Mo at the Rh/TaN coincidence phase boundary, (111) plane of Rh against the Ta-terminated (0001) plane of WC-type TaN, one solute per 1.00 nm² of interface, lattice-matched at 16:13 surface cells with a 13.9° twist, mismatch strain of 1.5% and 1.5% taken up by TaN | r²SCAN (remark: not checked against measurements; an idealized interface, with no sites tried inside the TaN; the host has moments that may be an artifact; the conductor would break within itself first) | solute segregation energy to the free Rh fracture surface relative to a substitutional site in bulk Rh (negative if bound) -0.29 eV
Pt solute atom at the [001] symmetric tilt Σ5 (310) grain boundary in face-centred cubic Rh, areal solute density 1/0.91 nm⁻² | r²SCAN (remark: not checked against measurements) | energy change on moving the solute from a substitutional site in bulk Rh to its most stable site on either fracture surface -0.36 eV
W at the coincidence interface of Rh(111) with Ti(0001), one solute atom per 1.00 nm², matched at 16:13 surface cells, rotated by 13.9°, Ti strained by 1.6% and 1.6% | r²SCAN (remark: not checked against measurements; an idealized interface, with no sites tried inside the Ti; the conductor would break within itself first) | energy of segregation to the free titanium fracture surface from substitutional solution in bulk rhodium (negative when exothermic) 3.84 eV